DFT results

[DFT-HSE06] KLiTlSb [R3m], (11-20) face, 9.4-Å-thick slab: mean nearest-neighbour distance = 2.971 Å, extent of the slab's atomic coordinates along the surface normal = 7.538 Å, shortest interatomic distance = 2.649 Å
[DFT-r2SCAN] MgYCu2 [Fm-3m], (110) surface, 4.6 Å film: mean nearest-neighbour distance = 2.660 Å, extent of the slab's atomic coordinates along the surface normal = 2.751 Å, shortest interatomic distance = 2.649 Å
[DFT-r2SCAN] CuZn3Ga [Cmcm], (100) face, 8.6-Å-thick slab: mean nearest-neighbour distance = 2.546 Å, extent of the slab's atomic coordinates along the surface normal = 6.805 Å, shortest interatomic distance = 2.490 Å
[DFT-r2SCAN] V2Sn [I4/mmm], (101) face, 9.1-Å-thick slab (remark: doubtful): mean nearest-neighbour distance = 2.627 Å, extent of the slab's atomic coordinates along the surface normal = 7.934 Å, shortest interatomic distance = 2.544 Å